RuCu2Al6 [P-3m1], Fe substituting for Ru, 1 in 4 by LAK (remark: doubtful: it includes the strain energy of another functional's geometry) => ΔE_sub 1.54 eV
ordered GeSe₀.₂₅S₀.₇₅, two-dimensional (2D) nanosheet by DFT-PBE => CBM depth below vacuum 3.34 eV
ordered GaP₀.₈Sb₀.₂ [I4̄m2, No. 119], (100) facet, 5.9 Å thick film by SevenNet-0 (machine-learned potential) => surface energy σ 0.61 J/m^2
CsCl-type SiRu, neutral v_Ru center, 32-site supercell by DFT-PBEsol => mean outward displacement of first-shell atoms from the defect site -0.113 Å, maximum host-atom displacement 0.113 Å